Calculated properties

formula & symmetry & case & theory & remark & E − E(most stable terrace site) [eV] \\
\hline
Ir & Fm-3m, cubic & adsorbed atomic Cl on the (111) surface, unreconstructed, with the B step (close-packed, with a triangular microfacet), on the vicinal (332) surface with terraces 12.5 Å wide, one Cl per 8.1 Å of step, with Cl at the step, bonded to 2 Ir of the step's edge & RPBE on rescaled PBEsol geometries & not checked against measurements & -0.65 \\
Ru & P63/mmc, hexagonal & adsorbed atomic Br on the (0001) surface, unreconstructed, with the A step (close-packed, with a square microfacet), on the vicinal (01-19) surface with terraces 10.5 Å wide on average, between A and B steps in turn, one Br per 8.1 Å of step, with Br at the step, bonded to 2 Ru of the step's edge & r²SCAN+rVV10 on rescaled PBEsol geometries & not checked against measurements & -0.20 \\
Cu & Fm-3m, cubic & adsorbed atomic Si on the (111) surface, unreconstructed, with the A step (close-packed, with a square microfacet), on the vicinal (557) surface with terraces 12.4 Å wide, one Si per 7.6 Å of step, with Si in the terrace's middle, bonded to 4 Cu of the terrace & RPBE on rescaled PBEsol geometries & not checked against measurements & 0.03 \\
TiN & Fm-3m, cubic & adsorbed atomic N on the (100) surface, unreconstructed, with the step along [010], on the vicinal (501) surface with terraces 10.5 Å wide, one N per 8.4 Å of step, with N in the terrace's middle, bonded to 1 N of the terrace and 1 Ti of the terrace & r²SCAN+rVV10 on rescaled PBEsol geometries & not checked against measurements & 0.09 \\
W & Im-3m, cubic & adsorbed atomic C on the (110) surface, unreconstructed, with the step along [1-11], on the vicinal (5 4 -1) surface with terraces 11.6 Å wide, one C per 8.2 Å of step, with C at the step, bonded to 1 W of the step's edge and 2 W of the terrace & r²SCAN+rVV10 on rescaled PBEsol geometries & not checked against measurements & 0.30 \\
AlRu & Pm-3m, cubic & adsorbed atomic O on the (110) surface, unreconstructed, with the step along [1-11], on the vicinal (5 4 -1) surface with terraces 10.9 Å wide, one O per 10.3 Å of step, with O at the step, bonded to 1 Al of the step's edge and 1 Ru of the step's edge & PBEsol & not checked against measurements & -0.04 \\